Simulation summary

tetragonal Cu₂Ca₃O₄Br₂ (I4/mmm), freestanding sheet, number of layers: 1; r2SCAN+D3(BJ); density of states within about 0.2 eV of the Fermi level 0.139 states/eV per atom
monoclinic tungsten aluminum oxide WAlO₄ (P2₁/c), (010)-oriented surface, film 9.0 angstroms in thickness; DFT-PBEsol; density of states within about 0.2 eV of the Fermi level 0.454 states/eV per atom
rhombohedral intermetallic Ba₂SrZn₂Ga₂ (R-3m), (11-20)-oriented surface, film 4.5 angstroms in thickness; DFT-PBEsol; density of states within about 0.2 eV of the Fermi level 1.039 states/eV per atom
tetragonal FeLaCN (P4/nmm), (100)-oriented surface, film 9.0 angstroms in thickness; BLYP; density of states within about 0.2 eV of the Fermi level 0.477 states/eV per atom